Simulation summary

Q: What does DFT-PBEsol give for Sn2BiSbSe2S3 [Cm, #8]?
A: The mixing energy relative to Sn2BiSbSe5 and Sn2BiSbS5 in the Cm structure is 3.577 meV atom⁻¹.

Task: estimate the r²SCAN-L result for Sn2BiSbSe4S [Cm, #8] (remark: doubtful: it includes the strain energy of another functional's geometry).
Answer: mixing energy relative to Sn2BiSbSe5 and Sn2BiSbS5 in the Cm structure 10.31 meV atom⁻¹